## T-phase (P42/nmc) HfO2 (112) film with 8 layers of metal ions and vacuum on both sides, indexed with a = 3.6 Å, b = 3.6 Å, c = 5.2 Å, no adsorbates
PBEsol on r2SCAN+rVV10 geometries results
remark: not checked against measurements
ΔE_bulk of the parent phase relative to the m-phase (P21/c): 134.8 meV per cation